r2SCAN+rVV10+SOC run on K2CaCdSb2 (space group P-4m2), +2.4% uniaxial strain along [100] finished: elastic strain energy = 2.658 meV per atom, axial stress under uniaxial loading (tensile positive) = 1.034 GPa